Simulation summary

Within r²SCAN, a Zn atom (bonded to 3 O and 2 H; to 4 O without the defect; 1.83 Å from the defect) at an O vacancy holding two H (charge 0; as two H on metals; the missing O was bonded to 2 Ga and 1 Zn; nearest metals Zn at 1.8 Å, Ga at 2.0 Å, Ga at 2.2 Å, In at 3.6 Å and Zn at 3.7 Å) in a-InGaZnO₄ obtained at a quenching rate of 270 K ps⁻¹ (remark: such values missed their lab check; a learned potential made the glass; includes a lasting rearrangement of the glass) is found to have a quadrupole coupling C_Q of ⁶⁷Zn of -27.5 MHz and a field-gradient asymmetry η of 0.33.